Formula; Case; Method; Isotropic ¹⁴N hfcc [MHz]; ¹⁴N anisotropic hyperfine constant b (A∥ = a + 2b) [MHz]; Quadrupolar coupling constant CQ for nitrogen-14 [MHz]; Voronoi spin population of the atom [electrons]
AlN; Ti-Ge pair (Ti_Al–Ge_Al), charge +1, spin 1/2, about Cs symmetry, nucleus: N with 3 Al at 1.85 to 1.89 Å and 1 Ti at 2.03 Å, 2.03 Å from the atom with the most spin; DD-PBE0 on HSE06 geometries; -1.87; 1.49; 0.46; 0.031